First-principles data

- Pd2Cu3Ag (P4/mmm): r2SCAN ε1 at 633 nm -9.9, ε2 at 633 nm 16
- Sr2Ir3PdGe4 (P-4m2): r2SCAN ε1 at 633 nm -8.7, ε2 at 633 nm 11
- Rh5PdZn6 (Cmmm): r2SCAN ε1 at 633 nm -1.2, ε2 at 633 nm 15
- SrMgPt (P-62m): r2SCAN ε1 at 633 nm -9.8, ε2 at 633 nm 15
- LiMgPtSn (F-43m): r2SCAN ε1 at 633 nm -2.0, ε2 at 633 nm 1.6
- Ba2RhPtIn6 (Immm): r2SCAN ε1 at 633 nm -0.72, ε2 at 633 nm 26
- Ba2Au3Al4Ge (P-4m2): r2SCAN ε1 at 633 nm -4.7, ε2 at 633 nm 17
- Ni8Al (I4/mmm): r2SCAN ε1 at 633 nm -9.8, ε2 at 633 nm 21
- L10 VPt: r2SCAN ε1 at 633 nm 11, ε2 at 633 nm 40
- Sr3Pd2Bi4 (C2/m): r2SCAN+rVV10 ε1 at 633 nm 6.7, ε2 at 633 nm 20
- NpAm2O6 (P-3m1): r2SCAN+U ε1 at 633 nm 3.0, ε2 at 633 nm 1.5
- B2 DyZn: r2SCAN ε1 at 633 nm 2.8, ε2 at 633 nm 20